DFT results

| Crystal | Symmetry | Case | Functional | Remark | Result |
|---|---|---|---|---|---|
| Mo((CH3)3CN)(N(CH3)2) adsorbed on Si-terminated Mo5Si3(110) | - | - | rev-vdW-DF2 | a ligand is bound by another atom than usual | net Bader charge of the adsorbate -0.89 e; ΔΦ upon adsorption (1 adsorbate per 1.01 nm²) -1.18 eV; maximum harmonic vibrational wavenumber of the adsorbate 3018 cm-1 |
| tetragonal (P42/nmc) Hf0.5Zr0.5O2 with Ba on 3.12% of the cation sites and compensating vacancies on 1.56% of the O sites | - | clamped to the polar phase's (001) plane at -1% biaxial strain, in its own lowest orientation, one quasi-random Zr16Hf15BaO63 cell | r2SCAN meta-GGA | the same calculation in r2SCAN+rVV10 missed its lab check; the tetragonal cell is distorted, and is tetragonal only on average | ⟨ε^S⟩, static relative permittivity 32.3; clamped out-of-plane static dielectric constant with the c axis lying in the film plane 30.4; lowest eigenvalue of the clamped static dielectric tensor 30.1; median principal value of the static relative permittivity tensor, constant strain 31.5; largest eigenvalue of the static dielectric tensor at fixed strain 35.3 |
| post-reactive complex for WBr5 + SiH4 → W(SiH3)Br4 + HBr (silylation, gas phase) | - | doublet | ωB97X-D3(BJ) | - | tungsten–bromine distance for the bond that the reaction cleaves 3.91 angstrom; Mayer bond order (MBO) of the W–Br bond cleaved during the reaction 0.06; hydrogen–silicon distance for the bond that the reaction cleaves 3.03 angstrom; Mayer bond order (MBO) of the H–Si bond cleaved during the reaction 0.00; distance between the W and Si atoms that become bonded in the reaction 2.39 angstrom; Mayer bond order of the W–Si bond formed in the reaction 1.05 |
| CH/CoSi2(111) (Si-terminated, Si precoverage 13.5 nm⁻²) | - | 1.12 nm² cell | rev-vdW-DF2 | - | net Bader charge of the adsorbate -1.86 e; adsorption-induced work function shift Δφ -0.06 eV; maximum harmonic vibrational wavenumber of the adsorbate 2947 cm-1 |
| W in place of one Cu atom 3.7 Å below the Cu(110) surface | - | - | rev-vdW-DF2 | - | vertical position of W above the clean surface's outermost atoms -3.71 angstrom; W displacement from the ideal lattice site 0.03 angstrom; distance between W and the closest Cu atom 2.57 angstrom; W Bader charge 0.51 e; maximum host-atom displacement Δr_max 0.11 angstrom |
| isolated slab with 6 metal-atom layers built from bulk ferroelectric Pca21 Hf0.5Zr0.5O2 in the (100) orientation | - | polar axis c, Hf and Zr in alternate planes, with 4 H2O taken up on each face per 26 Å² cell | one-shot HSE06 on r²SCAN+rVV10 orbitals and geometries | not checked against measurements; some molecules are loosely bound and turn easily; sensitive to the arrangement of H | change in ionization potential relative to the bare film (from the bulk VBM, averaged over both surfaces) -2.22 eV |
| reaction of [Ba(H2O)9]²⁺ with H2PO4⁻ in water to give [Ba(H2PO4)(H2O)8]⁺ and H2O | - | ligand, in any protonation state: phosphate | r²SCAN-D4/SMD//B3LYP-D4 with no outer waters | the same calculation in ωB97M-V/SMD missed its lab check; the method's mean absolute error on like measurements is 8.8 log units | log10 of the association constant at 25 °C 1.7 |
| monoclinic (P21/c) HfO2 with Mg on 3.12% of the cation sites and compensating vacancies on 1.56% of the O sites | - | clamped to the polar phase's (111) plane at -2% biaxial strain, in its own lowest orientation, one quasi-random Hf31MgO63 cell | r²SCAN+rVV10 | not checked against measurements; the monoclinic phase is strongly distorted | ⟨ε^S⟩, static relative permittivity 20.1; static permittivity normal to the film at fixed strain, with its long axis at about 55° to the film's normal, its twofold axis at about 55° to the film's normal and the normal within its acute angle 19.3; one third of the trace of the optical dielectric tensor 4.51; lowest eigenvalue of the clamped static dielectric tensor 14.7; median principal value of the static relative permittivity tensor, constant strain 19.5; largest eigenvalue of the static dielectric tensor at fixed strain 26.0 |
| SiHBr2* → SiBr2* + H* on the Si-terminated tetragonal WSi2(112) surface | - | - | RPBE//rev-vdW-DF2 | not checked against measurements | ΔE_rxn (species adsorbed separately) -0.19 eV |
| silicon adatom on tantalum (110) | - | - | transition-state theory on RPBE with r²SCAN+rVV10's prefactor | the same calculation in r2SCAN+rVV10 missed its lab check on barriers | hopping rate per path in the easiest direction at 25 °C 1.5 s⁻¹; hopping rate per path in the easiest direction at 100 °C 520 s⁻¹; hopping rate per path in the easiest direction at 250 °C 420000 s⁻¹; hopping rate per path in the easiest direction at 400 °C 1.7e+07 s⁻¹ |
| low-density amorphous structure of InGaZnO4 at 5.53 grams per cubic centimetre | - | O atom (neighbours Ga at 1.82 Å (which has 4 O), In at 2.05 Å (5 O), In at 2.25 Å (4 O); 3.21 Å from the defect) at an O vacancy holding one H (charge -1; as H on metal; the missing O was bonded to 2 In and 1 Ga; nearest metals In at 1.9 Å, Ga at 1.9 Å, In at 2.1 Å, Zn at 3.9 Å and Zn at 3.9 Å) | LAK ΔSCF on r²SCAN geometries | not checked against measurements; a learned potential made the glass; metals trap two of the electrons, and in HSE06 such forms are almost never as stable as charge +1; without the cell's charged background, about 0.2 eV higher per unit of positive charge | ΔE_B(O 1s) with respect to the pristine-film O average -0.68 eV |
| e + SiCl(NH2)2 → Cl + Si(NH2)2+ + 2e (dissociative ionization, gas phase) | - | - | PBE0-D3(BJ)//ωB97X-D3(BJ) | not checked against measurements | thermochemical threshold at 0 K 11.00 eV |
| bare W(110) slab | - | reaction MoF6 → MoF5* + F* at a full inhibitor layer of trimethoxy(propyl)silane (bound by Si(nPr)(OMe)3 → SiC5H13O2* + CH2O* + ½ H2; 2.0 per nm²), 1.48 nm² cell | r²SCAN+rVV10 | not checked against measurements; the inhibitors move aside, over an unknown barrier | energy of the adsorbed products relative to the separated reactants -2.93 eV |
| ferroelectric lithium niobate | R3c | Ni interstitial | HSE06 hybrid DFT | a lower state may be missing; less sure for a partly filled d or f shell; a charge may not be stable; the host's gap is unsure; this method missed its lab check | E(+/0) - E_VBM 4.54 eV; E_CBM - E(+/0) 0.69 eV |
| OH-terminated amorphous HfO2 (6.7 OH nm⁻²) | - | reaction O-H* + Hf(OtBu)4 → O-Hf(OtBu)3* + tBuOH (Hf(OtBu)4 = tetrakis(tert-butoxo)hafnium) at a full inhibitor layer of butanethiol (bound by BuSH + OH* → C4H9S* + H2O; 3.3 per nm²), 1.19 nm² cell, gas at 10 Pa | transition-state theory on optB88-vdW//r²SCAN+rVV10 | not checked against measurements; a surface atom is drawn up, over an unknown barrier; an unconfirmed saddle; one patch of a glass that a learned potential made; with estimated vibrations | log10 of the rate constant of the reverse reaction in s⁻¹ at 250 °C 9.8; log10 of the reaction probability per surface collision at 250 °C -12.9 |
| initially bare bixbyite In2O3(111), after adsorbing 5.1 HCl per nm² | - | 1.78 nm² cell | HSE06//r²SCAN+rVV10 | a rebuilt layer, which a real surface needn't reach | highest occupied energy level in the top half of the slab with respect to vacuum -8.05 eV; lowest empty level of the top half of the slab, measured from vacuum -5.30 eV |
| iridium (Ir) | Fm-3m | under a constant hydrostatic pressure of 8 GPa, in tension along [111], other stresses relaxed, stress and strain counted from the hydrostatic state | r2SCAN meta-GGA | - | volume strain ε_V in tension at ε = 1% 0.6 %; volume strain ε_V in tension at ε = 2.5% 1.5 %; volume strain ε_V in tension at ε = 5% 3.1 %; volume strain ε_V in tension at ε = 7.5% 4.8 % |
| Al(CH3)2Cl + SiH2Cl2 → AlH(CH3)Cl + SiHCl2CH3 (gas-phase ligand exchange) | - | - | PW6B95-D3(BJ)//ωB97X-D3(BJ) | not checked against measurements | enthalpy change of the reaction at 298 K -10.0 kJ/mol |
| initially bare MgO(100), after adsorbing 2.8 HCl per nm² | - | 1.41 nm² cell | r²SCAN+rVV10 | a rebuilt layer, which a real surface needn't reach | vacuum potential energy step change from the unmodified surface, relative to the deep-slab potential 1.62 eV |
| rutile TiO2 with 1 Ti replaced by Sn in a supercell of 16 formula units | - | stress-free, space group Fmmm, the ideal rutile cell's axes a ≤ b | DFT-LDA | not checked against measurements | length of lattice vector a 4.565 angstrom; lattice parameter b 4.565 angstrom; unit-cell dimension c 2.936 angstrom; cell volume per formula unit 30.59 Å3; greatest deviation of any interaxial angle from 90° 0.1 ° |
| a-Ga2O3 | - | Ga atom (bonded to 4 O; to 5 O without the defect; 3.68 Å from the defect) at interstitial H (charge -1; as a hydroxyl; nearest metals Ga at 2.0 Å, Ga at 2.5 Å, Ga at 2.5 Å, Ga at 3.1 Å and Ga at 3.7 Å) | HSE06 on r²SCAN geometries | such values missed their lab check; a learned potential made the glass; metals trap two of the electrons, and in HSE06 such forms are almost never as stable as charge +1 | quadrupole interaction constant C_Q of the ⁷¹Ga nucleus 19.6 MHz |
| isolated Mo adatom on Ru(0001) covered with 0.25 ML of Cl | - | - | GGA-PBEsol | the same calculation in r2SCAN+rVV10 missed its lab check on metal adatoms; the added element's arrangement is assumed | energy of adsorption from the free atom (negative for stable adsorption) -6.484 eV |
| single Al adatom on a free-standing pristine 1T-PtSe2 monolayer | - | - | HSE06+rVV10 on r²SCAN+rVV10 geometries | the same calculation in r2SCAN+rVV10 missed its lab check; may not be converged | E_ads at the most favorable site, referenced to the isolated atom, positive for binding 4.07 eV; transition-state energy relative to the isolated atom, for passage through the sheet -1.94 eV |
| bare Mo(110) slab | - | reaction C6H5* + H2 → C6H6 + H* at a full inhibitor layer of benzenethiol (bound by PhSH → C6H5* + S* + ½ H2; 2.0 per nm²), 1.54 nm² cell, gas at 10 Pa | transition-state theory on rev-vdW-DF2//r²SCAN+rVV10 | r2SCAN+rVV10 missed its lab check on layers' densities and losses; a lower path may exist; the loss may only thin the layer; the saddle may be that of another motion | log10(net TOF / s⁻¹) at 150 °C, without competing reactions -8.7; log10(net TOF / s⁻¹) at 250 °C, without competing reactions -3.7; log10(net TOF / s⁻¹) at 350 °C, without competing reactions -0.3; log10(net TOF / s⁻¹) at 450 °C, without competing reactions 1.3 |